Computed values

## a single Pt adatom on Cu(100) under 1.5% of biaxial tension
r2SCAN+rVV10 results
dTS(ad–Cu), shortest, lowest-barrier hop: 2.33 Å
adatom z coordinate at the saddle point of the easiest hop, with the clean surface's topmost atom at z = 0: 1.72 Å
q_Bader(TS), lowest-barrier hop: -0.52 e
adatom spin moment magnitude (Hirshfeld) at the lowest-barrier hopping saddle point: 0.00 Bohr magnetons